{"formula": "Cs2SnBr2Cl2I2", "sg": "Fmmm", "xc": "HSE06", "remark": "doubtful: it includes the strain energy of another functional's geometry", "mixing enthalpy with respect to I4/mmm Cs2SnBr4I2 and I4/mmm Cs2SnCl4I2 [meV/atom]": 1.796}